{"formula": "BaMnO8S2", "sg": "#148", "xc": "DFT-r2SCAN", "net moment [μB/atom]": 0.42}